Sc4C3 [I-43d] by r²SCAN => hole eff. mass (directional harmonic avg.) 0.173 m_e, modulus of rigidity (Hill average) 70.14 GPa, aggregate Young's modulus Y (VRH) 175.8 GPa, c11 222.8 GPa, c12 66.46 GPa, c44 65.26 GPa
Sr2CaPd3Sb4 [P-4m2], neutral Sb-on-Pd antisite (5-fold site), 30-atom cell, from the pure elements by PBEsol => ΔEf 2.2 eV
AuSnSbTe3 (010) surface [P21/m, no. 11], 8.6 Å thick film by HSE06 => computed energy gap 1.0 eV
BiSBr [P21/m], sheet, 1 layer by rVV10 => electron affinity χ 5.1 eV
NbW3S5Te3 [P3m1, no. 156], neutral tungsten antisite on the tellurium site (WTe) (site 1 of 3), 36 atoms per supercell by MS1 => DOS near EF (about ±0.4 eV) 0.397 states/eV per atom
Zr5Ru4Cu [P4/mmm], (101) surface, 12.6 Å film by r2SCAN+SOC => DOS near EF (about ±0.2 eV) 0.615 states/eV per atom
hafnium molybdenum oxide (HfMoO4) [I41/amd, no. 141], (110) face, 7.0 Å thick film by r²SCAN (remark: doubtful: two programs disagree under PBEsol) => computed energy gap 1.4 eV
cadmium tin oxide (Cd2SnO4) [C2/m, no. 12], (100) face, 10.0 Å thick film by PBEsol => computed direct band gap 0.870 eV